Simulation summary

r2SCAN+rVV10 gives Ruddlesden-Popper-type Sr5Hf4O13 (stress-free, space group Cmc21) (remark: not checked against measurements) an O character of the VBM of 0.95, a relative contribution of Hf orbitals to the CB edge of 0.81, a relative contribution of Sr orbitals to the CB edge of 0.14 and a relative contribution of O orbitals to the CB edge of 0.05. r2SCAN+rVV10 predicts that perovskite BaTiO3:K,Nb with 1 K_Ba and 1 Nb_Ti per 8 formula units (one quasirandom arrangement, vanishing stress tensor, sp. gr. Cm) (remark: not checked against measurements) has an O character of the VBM of 0.99, a relative contribution of Ti orbitals to the CB edge of 0.68, a relative contribution of Nb orbitals to the CB edge of 0.21 and a relative contribution of O orbitals to the CB edge of 0.09.